First-principles data

| Crystal | Symmetry | Case | Functional | Electron-phonon interaction constant lambda | 300 K electron mean free path [nm] |
|---|---|---|---|---|---|
| VMoIrAu | No. 47 | at the lattice parameters of VMoIrRh | r2SCAN | 0.475 | 5.928 |